Relaxed structures from a DFT study of Y on Al's site in Ga3AlP4 (P-43m)

They can include metastable forms and reference structures, such as a clean host or a free molecule. Learned potentials proposed many of the starting structures, and made any amorphous part.

A periodic cell (Al5Ga18P24Y, charge +2), relaxed in HSE06 with forces of up to 0.12 eV/Å left:
48
Lattice="-5.4595 -5.4595 5.4595 -5.4595 5.4595 5.4595 -5.4595 0 -10.9189" pbc="T T T"
P -9.574 -1.373 -6.801
P -6.814 1.323 -6.825
Ga -8.098 -2.674 -5.504
Al -5.435 -0.015 -5.476
Ga -8.179 2.695 -5.462
Y -10.939 -5.215 -5.438
P -6.785 -1.336 -4.075
P -9.556 1.355 -4.101
P -9.281 -3.845 -3.824
Ga -2.79 -0.082 -2.799
Ga -13.633 -0.019 -2.737
Ga -8.192 0.006 -2.744
Ga -10.909 2.684 -2.707
Ga -5.469 2.713 -2.728
Ga -10.96 -2.668 -2.649
P -4.099 -1.392 -1.361
P -6.828 1.353 -1.373
P -9.554 4.061 -1.355
P -6.808 -4.075 -1.345
P -9.536 -1.324 -1.333
P -12.272 1.317 -1.348
Ga -8.19 -2.728 -0.004
Al -10.918 -0.004 0.044
Al -5.458 -0.003 -0.04
Ga -8.189 2.695 -0.003
P -9.572 -4.077 1.339
P -6.844 -1.331 1.334
P -4.102 1.325 1.346
P -12.281 -1.395 1.359
P -9.549 1.357 1.372
P -6.828 4.059 1.352
Ga -5.407 -2.675 2.646
Ga -8.185 0.006 2.74
Ga -2.752 -0.016 2.738
Ga -10.91 2.714 2.722
Ga -5.466 2.695 2.71
Ga -13.588 -0.082 2.793
P -7.09 -3.847 3.816
P -4.039 4.008 4.032
P -9.597 -1.332 4.07
P -6.821 1.357 4.095
Ga -8.278 -2.668 5.487
Al -10.951 -0.017 5.47
Al -5.463 0.018 5.46
Ga -8.209 2.685 5.453
P -6.807 -1.376 6.8
P -9.568 1.316 6.817
P -6.9 3.982 6.901

A periodic cell (Al5Ga18P24Y, charge -4), relaxed in HSE06 with forces of up to 0.11 eV/Å left:
48
Lattice="-5.4595 -5.4595 5.4595 -5.4595 5.4595 5.4595 -5.4595 0 -10.9189" pbc="T T T"
P -6.821 1.323 -6.87
Ga -8.161 -2.717 -5.466
Al -5.465 -0.005 -5.506
Ga -8.173 2.697 -5.494
P -6.798 -1.332 -4.11
P -9.568 1.361 -4.119
P -9.386 -4.006 -3.953
Ga -13.585 -0.033 -2.776
Ga -8.201 -0.002 -2.759
Ga -2.811 -0.017 -2.827
Ga -10.899 -2.718 -2.717
Ga -5.469 -2.725 -2.741
Ga -10.922 2.661 -2.691
P -4.096 -1.377 -1.376
P -6.838 1.369 -1.393
P -9.559 4.08 -1.373
P -6.785 -4.078 -1.318
P -9.559 -1.327 -1.345
P -12.282 1.298 -1.322
Al -5.477 -0.004 -0.058
Ga -8.194 -2.712 -0.013
Al -10.915 -0.021 0.048
Ga -8.197 2.717 -0.011
Y -0.101 0.01 0.056
P -9.611 -4.079 1.291
P -6.831 -1.323 1.321
P -4.104 1.323 1.311
P -12.296 -1.387 1.365
P -9.556 1.366 1.373
P -6.839 4.074 1.354
P -1.556 -1.542 1.541
Ga -10.918 -2.73 2.718
Ga -5.466 -2.707 2.679
Ga -8.182 0.002 2.732
Ga -5.446 2.701 2.697
Ga -13.579 -0.017 2.795
Ga -2.817 -0.019 2.765
P -6.993 -3.989 3.893
P -4.151 -1.383 4.134
P -9.596 -1.329 4.085
P -6.813 1.361 4.092
Ga -8.222 -2.714 5.421
Al -10.941 -0.015 5.481
Al -5.473 -0.011 5.457
Ga -8.242 2.657 5.454
P -6.791 -1.399 6.775
P -9.582 1.299 6.846
P -9.456 -1.431 9.44

A periodic cell (Al5Ga18P24Y, charge -3, net moment 1 μB), relaxed in HSE06:
48
Lattice="-5.4595 -5.4595 5.4595 -5.4595 5.4595 5.4595 -5.4595 0 -10.9189" pbc="T T T"
Y -5.473 0.009 -10.873
P -6.808 1.338 -6.865
Ga -8.143 -2.696 -5.464
Al -5.442 0.01 -5.5
Ga -8.161 2.699 -5.487
P -6.779 -1.315 -4.112
P -9.554 1.367 -4.114
P -9.363 -3.954 -3.926
Ga -13.572 -0.007 -2.785
Ga -8.183 0.003 -2.753
Ga -2.798 -0.008 -2.829
Ga -10.896 -2.691 -2.704
Ga -5.457 -2.704 -2.737
Ga -10.915 2.676 -2.697
P -4.087 -1.36 -1.38
P -6.821 1.38 -1.393
P -9.548 4.095 -1.374
P -6.779 -4.069 -1.325
P -9.547 -1.307 -1.34
P -12.274 1.32 -1.328
Al -5.468 0.006 -0.059
Ga -8.179 -2.689 -0.012
Al -10.904 -0.001 0.047
Ga -8.188 2.736 -0.015
P -9.585 -4.066 1.298
P -6.813 -1.318 1.327
P -4.093 1.332 1.315
P -6.828 4.088 1.345
P -12.283 -1.365 1.363
P -9.548 1.38 1.372
P -1.534 -1.527 1.522
Ga -10.908 -2.708 2.716
Ga -5.458 -2.712 2.688
Ga -8.182 0.006 2.724
Ga -5.453 2.685 2.682
Ga -13.569 -0.011 2.796
Ga -2.795 -0.003 2.762
P -6.976 -3.99 3.907
P -4.128 -1.381 4.124
P -9.58 -1.326 4.089
P -6.81 1.361 4.092
Ga -8.209 -2.718 5.426
Ga -8.232 2.667 5.448
Al -10.931 -0.001 5.471
Al -5.452 0.001 5.454
P -6.779 -1.39 6.772
P -9.569 1.32 6.84
P -9.42 -1.468 9.396

A periodic cell (Al5Ga18P24Y, charge +1, net moment 1 μB), relaxed in DD-RSH-CAM with forces of up to 0.21 eV/Å left:
48
Lattice="-5.4595 -5.4595 5.4595 -5.4595 5.4595 5.4595 -5.4595 0 -10.9189" pbc="T T T"
P -6.814 1.313 -6.85
Ga -8.088 -2.631 -5.546
Al -5.417 0.017 -5.491
Ga -8.19 2.683 -5.505
Y -10.74 -5.285 -5.274
P -6.771 -1.311 -4.1
P -9.565 1.349 -4.122
P -9.18 -3.719 -3.729
Ga -8.199 0.012 -2.752
Ga -2.747 -0.026 -2.779
Ga -10.999 -2.629 -2.652
Ga -10.936 2.675 -2.73
Ga -5.463 2.713 -2.749
P -4.099 -1.37 -1.386
P -12.296 1.311 -1.368
P -6.824 1.356 -1.389
P -9.569 4.065 -1.374
P -6.789 -4.071 -1.335
P -9.555 -1.307 -1.328
Al -5.463 -0.01 -0.051
Ga -8.193 -2.716 -0.003
Al -10.934 0.016 0.036
Ga -8.19 2.703 -0.017
P -9.557 -4.091 1.333
P -12.29 -1.395 1.328
P -6.826 -1.334 1.322
P -4.108 1.33 1.309
P -6.834 4.076 1.331
P -9.56 1.359 1.355
Ga -5.477 -2.714 2.666
Ga -8.197 -0.012 2.716
Ga -2.772 -0.022 2.707
Ga -10.905 2.73 2.712
Ga -5.482 2.675 2.666
Ga -13.559 -0.087 2.806
P -6.914 -4.023 3.98
P -4.064 3.991 3.994
P -9.589 -1.351 4.068
P -4.129 -1.369 4.084
P -6.828 1.34 4.071
Ga -8.235 -2.721 5.418
Al -5.464 0.004 5.436
Ga -8.226 2.678 5.417
Al -10.923 -0.025 5.464
P -6.82 -1.367 6.763
P -9.576 1.334 6.808
P -6.926 3.969 6.88
Ga -8.194 -0.041 8.142

A periodic cell (Al5Ga18P24Y), relaxed in DD-RSH-CAM with forces of up to 0.12 eV/Å left:
48
Lattice="-5.4595 -5.4595 5.4595 -5.4595 5.4595 5.4595 -5.4595 0 -10.9189" pbc="T T T"
P -6.794 1.33 -6.849
Ga -8.132 -2.668 -5.452
Al -5.436 0.005 -5.486
Ga -8.144 2.672 -5.464
Y -10.927 -5.422 -5.449
P -6.774 -1.318 -4.093
P -9.558 1.356 -4.099
P -9.386 -3.924 -3.926
Ga -13.61 -0.014 -2.755
Ga -2.78 0.002 -2.789
Ga -10.911 -2.667 -2.677
Ga -5.455 -2.725 -2.727
Ga -8.188 0.004 -2.735
Ga -10.918 2.669 -2.677
P -4.089 -1.366 -1.371
P -6.821 1.371 -1.38
P -9.548 4.084 -1.364
P -6.798 -4.076 -1.324
P -9.556 -1.308 -1.322
P -12.289 1.328 -1.315
Ga -8.189 -2.708 -0.002
Al -10.923 0.006 0.048
Al -5.458 0.008 -0.049
Ga -8.191 2.717 -0.003
P -9.58 -4.075 1.322
P -6.825 -1.308 1.319
P -4.091 1.33 1.314
P -12.291 -1.368 1.368
P -9.558 1.37 1.375
P -6.833 4.083 1.359
Ga -10.924 -2.724 2.723
Ga -5.468 -2.667 2.672
Ga -8.192 0.003 2.732
Ga -5.462 2.673 2.675
Ga -13.599 0.003 2.785
Ga -2.773 -0.014 2.754
P -6.988 -3.927 3.922
P -3.968 3.933 3.961
P -4.119 -1.364 4.119
P -9.604 -1.319 4.092
P -6.822 1.356 4.095
Ga -8.244 -2.671 5.447
Al -10.943 0.004 5.485
Al -5.461 0.005 5.459
Ga -8.239 2.67 5.457
P -6.802 -1.363 6.798
P -9.586 1.329 6.847
P -6.965 3.921 6.965

A periodic cell (Al5Ga18P24Y, charge -1, net moment 1 μB), relaxed in DD-RSH-CAM with forces of up to 0.14 eV/Å left:
48
Lattice="-5.4595 -5.4595 5.4595 -5.4595 5.4595 5.4595 -5.4595 0 -10.9189" pbc="T T T"
P -6.796 1.329 -6.856
Ga -8.129 -2.664 -5.454
Al -5.442 0.008 -5.493
Ga -8.142 2.678 -5.468
P -6.773 -1.316 -4.091
P -9.556 1.355 -4.101
P -9.381 -3.927 -3.93
Ga -2.775 0.004 -2.784
Ga -10.909 -2.665 -2.68
Ga -13.61 -0.022 -2.749
Ga -8.191 0.009 -2.737
Ga -10.913 2.675 -2.679
Ga -5.463 2.723 -2.734
P -4.092 -1.37 -1.373
P -6.821 1.369 -1.375
P -9.544 4.083 -1.362
P -6.794 -4.078 -1.316
P -9.553 -1.312 -1.321
P -12.285 1.328 -1.318
Ga -8.191 -2.72 -0.001
Al -10.928 0.003 0.045
Al -5.452 0.007 -0.044
Ga -8.192 2.706 -0.002
P -9.587 -4.078 1.32
P -6.828 -1.308 1.315
P -4.089 1.334 1.314
P -12.288 -1.375 1.37
P -9.562 1.369 1.375
P -6.836 4.08 1.359
Ga -5.464 -2.66 2.668
Ga -8.188 0.009 2.733
Ga -2.775 -0.024 2.749
Ga -10.919 2.724 2.732
Ga -5.46 2.684 2.679
Ga -13.599 0.006 2.781
P -6.986 -3.925 3.918
P -3.974 3.947 3.972
P -4.122 -1.358 4.122
P -9.607 -1.315 4.086
P -6.82 1.355 4.094
Ga -8.245 -2.662 5.441
Y -5.479 -5.418 5.477
Al -10.938 0.003 5.493
Al -5.464 0.002 5.459
Ga -8.239 2.674 5.457
P -6.804 -1.359 6.799
P -9.582 1.326 6.848
P -6.966 3.922 6.966

A periodic cell (Al5Ga18P24Y, charge +2), relaxed in DD-RSH-CAM:
48
Lattice="-5.4595 -5.4595 5.4595 -5.4595 5.4595 5.4595 -5.4595 0 -10.9189" pbc="T T T"
P -9.578 -1.375 -6.796
P -6.811 1.319 -6.826
Ga -8.096 -2.673 -5.501
Al -5.434 -0.014 -5.478
Ga -8.178 2.694 -5.463
Y -10.939 -5.209 -5.436
P -6.779 -1.33 -4.077
P -9.559 1.352 -4.104
P -9.282 -3.847 -3.825
Ga -2.792 -0.082 -2.801
Ga -13.631 -0.021 -2.739
Ga -8.192 0.006 -2.745
Ga -10.909 2.681 -2.706
Ga -5.468 2.713 -2.729
Ga -10.958 -2.666 -2.647
P -4.101 -1.39 -1.359
P -6.826 1.351 -1.371
P -9.556 4.063 -1.354
P -6.804 -4.077 -1.339
P -9.539 -1.317 -1.327
P -12.271 1.313 -1.344
Ga -8.19 -2.728 -0.004
Al -10.919 -0.003 0.047
Al -5.457 -0.001 -0.043
Ga -8.189 2.695 -0.003
P -9.576 -4.079 1.334
P -6.841 -1.323 1.328
P -4.103 1.321 1.342
P -12.28 -1.393 1.356
P -9.551 1.355 1.371
P -6.825 4.06 1.351
Ga -5.41 -2.672 2.643
Ga -8.185 0.005 2.741
Ga -2.755 -0.018 2.74
Ga -10.911 2.714 2.723
Ga -5.465 2.693 2.709
Ga -13.586 -0.082 2.794
P -7.088 -3.85 3.818
P -4.041 4.01 4.035
P -9.604 -1.326 4.071
P -6.817 1.354 4.098
Ga -8.28 -2.667 5.484
Al -10.952 -0.017 5.473
Al -5.463 0.018 5.46
Ga -8.211 2.683 5.453
P -6.802 -1.377 6.795
P -9.571 1.312 6.817
P -6.899 3.981 6.901

A periodic cell (Al5Ga18P24Y, charge -4), relaxed in DD-RSH-CAM:
48
Lattice="-5.4595 -5.4595 5.4595 -5.4595 5.4595 5.4595 -5.4595 0 -10.9189" pbc="T T T"
P -6.82 1.323 -6.87
Ga -8.158 -2.715 -5.469
Al -5.467 -0.004 -5.507
Ga -8.173 2.698 -5.495
P -4.155 1.379 -4.172
P -6.796 -1.331 -4.112
P -9.569 1.361 -4.123
P -9.381 -4.005 -3.952
Ga -13.581 -0.032 -2.777
Ga -8.203 -0.002 -2.76
Ga -2.813 -0.019 -2.83
Ga -10.898 -2.718 -2.717
Ga -5.469 -2.726 -2.742
Ga -10.919 2.659 -2.69
P -4.098 -1.375 -1.374
P -6.837 1.367 -1.392
P -9.561 4.082 -1.371
P -6.782 -4.079 -1.314
P -9.562 -1.326 -1.343
P -12.279 1.296 -1.319
Al -5.478 -0.002 -0.059
Ga -8.194 -2.712 -0.013
Al -10.914 -0.021 0.05
Ga -8.198 2.715 -0.011
Y -0.108 0.012 0.062
P -6.829 -1.322 1.318
P -4.107 1.323 1.308
P -12.294 -1.387 1.362
P -9.557 1.363 1.372
P -6.837 4.074 1.352
P -1.562 -1.549 1.547
Ga -10.918 -2.731 2.719
Ga -5.464 -2.704 2.676
Ga -8.181 0.001 2.734
Ga -5.445 2.702 2.697
Ga -13.576 -0.019 2.797
Ga -2.82 -0.017 2.767
P -6.995 -3.987 3.886
P -4.153 -1.382 4.137
P -9.598 -1.328 4.088
P -6.809 1.361 4.094
Ga -8.222 -2.714 5.42
Al -10.94 -0.015 5.481
Al -5.473 -0.01 5.458
Ga -8.244 2.655 5.452
P -6.788 -1.4 6.773
P -9.583 1.297 6.845
P -9.456 -1.426 9.441

A periodic cell (Al5Ga18P24Y, charge -3, net moment 1 μB), relaxed in DD-RSH-CAM with forces of up to 0.18 eV/Å left:
48
Lattice="-5.4595 -5.4595 5.4595 -5.4595 5.4595 5.4595 -5.4595 0 -10.9189" pbc="T T T"
Y -5.475 0.011 -10.87
P -6.806 1.337 -6.863
Ga -8.142 -2.695 -5.467
Al -10.912 0.004 -5.465
Al -5.442 0.009 -5.5
Ga -8.162 2.699 -5.489
P -6.776 -1.314 -4.115
P -9.555 1.367 -4.117
P -9.357 -3.952 -3.922
Ga -13.567 -0.005 -2.788
Ga -8.185 0.001 -2.755
Ga -2.802 -0.01 -2.833
Ga -10.896 -2.691 -2.704
Ga -5.456 -2.703 -2.737
Ga -10.915 2.674 -2.697
P -4.088 -1.358 -1.377
P -6.821 1.378 -1.393
P -9.551 4.095 -1.372
P -6.776 -4.069 -1.322
P -9.55 -1.306 -1.337
P -12.27 1.317 -1.323
Al -5.47 0.006 -0.061
Ga -8.178 -2.688 -0.011
Al -10.903 -0.002 0.05
Ga -8.187 2.736 -0.015
P -9.589 -4.065 1.294
P -6.809 -1.315 1.326
P -4.096 1.329 1.31
P -6.824 4.088 1.344
P -12.282 -1.367 1.36
P -9.549 1.379 1.371
P -1.539 -1.529 1.526
Ga -10.908 -2.707 2.717
Ga -5.457 -2.711 2.687
Ga -8.181 0.005 2.725
Ga -5.451 2.684 2.682
Ga -13.566 -0.014 2.799
Ga -2.798 0 2.764
P -6.978 -3.991 3.903
P -4.131 -1.378 4.126
P -9.581 -1.324 4.093
P -6.808 1.36 4.094
Ga -8.209 -2.718 5.426
Ga -8.233 2.664 5.448
Al -10.932 -0.001 5.471
P -6.776 -1.388 6.768
P -9.572 1.316 6.839
P -9.42 -1.464 9.394
